Calculated properties

| Formula | Symmetry | Functional | Remark | Result |
|---|---|---|---|---|
| Mg₃Mn₃Se₄Te₂ | P3m1, trigonal | B1WC | not the ground state | calculated electronic band gap 1.4 eV |
| Ba₃SrSbBr₅ | Imm2, orthorhombic | r²SCAN | - | directional harmonic mean hole mass ⟨1/mh*⟩⁻¹ 0.753 m₀; highest Gamma-point phonon wavenumber of the calculated cell 139.5 cm⁻¹; excess enthalpy over a mechanical mixture of C2/m Sr₄SbBr₅ and C2/m Ba₄SbBr₅ -11.01 meV/atom |